First-principles data

- orthorhombic BaZn3O4 in Pmc21, no. 26: a learned potential, which relaxed it where DFT didn't volume after relaxation with a machine-learning potential only 14.21 Å³ per atom, formation energy from geometry optimization with a machine learning interatomic potential alone -2.000 eV/atom, energy above hull after MLIP-only relaxation 93 meV atom⁻¹
- KAg2LaCl6 in P-1: a learned potential, which relaxed it where DFT didn't volume after relaxation with a machine-learning potential only 23.47 Å³ per atom, formation energy from geometry optimization with a machine learning interatomic potential alone -1.794 eV/atom, energy above hull after MLIP-only relaxation 49 meV atom⁻¹
- orthorhombic SrZn2O3 in Pna21, no. 33: a learned potential, which relaxed it where DFT didn't volume after relaxation with a machine-learning potential only 13.67 Å³ per atom, formation energy from geometry optimization with a machine learning interatomic potential alone -2.203 eV/atom, energy above hull after MLIP-only relaxation 25 meV atom⁻¹
- monoclinic Ba3In2N2 in C2/m, no. 12: a learned potential, which relaxed it where DFT didn't volume after relaxation with a machine-learning potential only 28.82 Å³ per atom, formation energy from geometry optimization with a machine learning interatomic potential alone -0.479 eV/atom, energy above hull after MLIP-only relaxation 65 meV atom⁻¹
- Cs2Cu11Se7 in P1: the learned potential PET-MAD, at its own relaxed structure and not DFT's volume after relaxation with a machine-learning potential only 21.00 Å³ per atom, formation energy from geometry optimization with a machine learning interatomic potential alone -0.322 eV/atom, energy above hull after MLIP-only relaxation 84 meV atom⁻¹
- rhombohedral Mg3Cu4In2 in R-3m, no. 166: a learned potential, which relaxed it where DFT didn't volume after relaxation with a machine-learning potential only 16.82 Å³ per atom, formation energy from geometry optimization with a machine learning interatomic potential alone -0.091 eV/atom, energy above hull after MLIP-only relaxation 35 meV atom⁻¹
- rhombohedral Ba3ScSbO6 in R-3c, no. 167: a learned potential, which relaxed it where DFT didn't volume after relaxation with a machine-learning potential only 16.71 Å³ per atom, formation energy from geometry optimization with a machine learning interatomic potential alone -2.804 eV/atom, energy above hull after MLIP-only relaxation 192 meV atom⁻¹
- tetragonal Os4Ga2Al2Si in I4/mmm, no. 139: a learned potential, which relaxed it where DFT didn't volume after relaxation with a machine-learning potential only 13.42 Å³ per atom, formation energy from geometry optimization with a machine learning interatomic potential alone -0.274 eV/atom, energy above hull after MLIP-only relaxation 90 meV atom⁻¹
- monoclinic IrTa2S6 in C2/m, no. 12: a learned potential, which relaxed it where DFT didn't volume after relaxation with a machine-learning potential only 18.79 Å³ per atom, formation energy from geometry optimization with a machine learning interatomic potential alone -0.899 eV/atom, energy above hull after MLIP-only relaxation 89 meV atom⁻¹
- tetragonal Ti5Nb2C2N6 in I4/mmm, no. 139: a learned potential, which relaxed it where DFT didn't volume after relaxation with a machine-learning potential only 10.33 Å³ per atom, formation energy from geometry optimization with a machine learning interatomic potential alone -1.314 eV/atom, energy above hull after MLIP-only relaxation 145 meV atom⁻¹
- orthorhombic SrSc2Rh3 in Cmcm, no. 63: a learned potential, which relaxed it where DFT didn't volume after relaxation with a machine-learning potential only 18.76 Å³ per atom, formation energy from geometry optimization with a machine learning interatomic potential alone -0.673 eV/atom, energy above hull after MLIP-only relaxation 105 meV atom⁻¹
- cubic Zr2TiTc in Fm-3m, no. 225: the learned potential PET-MAD, at its own relaxed structure and not DFT's volume after relaxation with a machine-learning potential only 18.41 Å³ per atom, formation energy from geometry optimization with a machine learning interatomic potential alone -0.082 eV/atom, energy above hull after MLIP-only relaxation 192 meV atom⁻¹
- tetragonal Na4WO4Te in I41/amd, no. 141: the learned potential PET-MAD, at its own relaxed structure and not DFT's volume after relaxation with a machine-learning potential only 23.68 Å³ per atom, formation energy from geometry optimization with a machine learning interatomic potential alone -1.887 eV/atom, energy above hull after MLIP-only relaxation 99 meV atom⁻¹
- hexagonal SmScPd in P-62m, no. 189: a learned potential, which relaxed it where DFT didn't volume after relaxation with a machine-learning potential only 23.18 Å³ per atom, formation energy from geometry optimization with a machine learning interatomic potential alone -0.596 eV/atom, energy above hull after MLIP-only relaxation 38 meV atom⁻¹
- AlGeSbO6 in P312: a learned potential, which relaxed it where DFT didn't volume after relaxation with a machine-learning potential only 9.68 Å³ per atom, formation energy from geometry optimization with a machine learning interatomic potential alone -2.172 eV/atom, energy above hull after MLIP-only relaxation 142 meV atom⁻¹
- orthorhombic Ba2Sc3Rh9 in Immm, no. 71: a learned potential, which relaxed it where DFT didn't volume after relaxation with a machine-learning potential only 18.64 Å³ per atom, formation energy from geometry optimization with a machine learning interatomic potential alone -0.473 eV/atom, energy above hull after MLIP-only relaxation 85 meV atom⁻¹